Computed values

* Sb_1 on Ir(111): r2SCAN+rVV10 (remark: not checked against measurements) energy of adsorption from the free atom (negative for stable adsorption) -4.819 eV
* single Co adatom on Al(111) with Ga in a quarter of its top layer: RPBE (remark: the same calculation in r2SCAN+rVV10 missed its lab check on metal adatoms; the adatom is metastable, as it's lower once it enters or rearranges the surface; functionals disagree on its spin; the added element's arrangement is assumed) energy of adsorption from the free atom (negative for stable adsorption) -3.216 eV
* single indium adatom on the chlorine-terminated (111) surface of silicon (one chlorine atom per top-layer atom): PBEsol (remark: the same calculation in r2SCAN+rVV10 missed its lab check on metal adatoms) energy of adsorption from the free atom (negative for stable adsorption) -1.775 eV
* a single W adatom on Cu(111) with Ni in a quarter of its top layer: RPBE (remark: the same calculation in r2SCAN+rVV10 missed its lab check on metal adatoms; the added element's arrangement is assumed) energy of adsorption from the free atom (negative for stable adsorption) -3.286 eV